Calculated properties

Task: estimate the r2SCAN result for B2BaBi2S8Sr (Cm).
Answer: mean distance from Ba to its 9 nearest neighbours 3.328 Å and mean distance from Sr to its 9 nearest neighbours 3.267 Å